Computed values

m-HfO2, gold at the hafnium position (Au_Hf), charge -2, spin 1/2, about C1 symmetry, nucleus: Hf with 7 O at 1.99 to 2.27 Å, 3.66 Å from the atom with the most spin / HSE (remark: hardly checked against measurements for such a metal; the isotropic part lacks core polarization) / principal ¹⁷⁷Hf hyperfine value (smallest in size): 7.43 MHz / principal ¹⁷⁷Hf hyperfine value (middle in size): 8.12 MHz / principal ¹⁷⁷Hf hyperfine value (largest in size): 9.98 MHz
HfSiO4 (space group I4_1/amd), silicon antisite on the hafnium site (Si_Hf), charge +1, spin 1/2, about C1 symmetry, nucleus: Hf with 8 O at 2.06 to 2.52 Å, 2.15 Å from the atom with the most spin / HSE (remark: a lower, rearranged state exists; the isotropic part lacks core polarization) / principal ¹⁷⁷Hf hyperfine value (smallest in size): -15.2 MHz / principal ¹⁷⁷Hf hyperfine value (middle in size): -15.8 MHz / principal ¹⁷⁷Hf hyperfine value (largest in size): -16.4 MHz
HfZrO4 (space group Pc), iron at the hafnium position (Fe_Hf), polar orthorhombic phase, Hf and Zr in alternate (001) planes, charge +2, spin 2, about C1 symmetry, nucleus: Hf with 7 O at 2.10 to 2.23 Å, 3.7 Å from the atom with the most spin / HSE (remark: hardly checked against measurements for such a metal; a lower, rearranged state exists; the ground state is unsure; the isotropic part lacks core polarization) / principal ¹⁷⁷Hf hyperfine value (smallest in size): -2.65 MHz / principal ¹⁷⁷Hf hyperfine value (middle in size): -2.71 MHz / principal ¹⁷⁷Hf hyperfine value (largest in size): -2.93 MHz